Cd2PCl (P3m1), with the lattice vectors of Cd2AsCl by PET-OMat-S (machine-learned potential) (remark: without LO-TO splitting) => highest zone-center phonon frequency 288 cm⁻¹
SrPbZr2O6 (P4/mmm), on the lattice of SrCaZr2O6 by HSE06@PBE => calculated smallest direct gap 4.568 eV
pyrite CoS2, nonmagnetic calculation by PBEsol (remark: doubtful) => mean distance to the nearest neighbour 2.232 Å
PbCu2O3 (Cmmm) by PET-OMat-S (machine-learned potential) (remark: without LO-TO splitting) => highest zone-center phonon frequency 547 cm⁻¹